Computed values

| Formula | Symmetry | Case | Theory | Maximum atom-resolved spin moment [μB] |
|---|---|---|---|---|
| Mn₂Tc₂O₇ | I4₁/amd, no. 141 | - | r2SCAN | 4.500 |
| ZrVS₄ | P6̄m2, no. 187 | +1% biaxial strain in the (0001) plane, other dimensions held | HSE03 | 1.219 |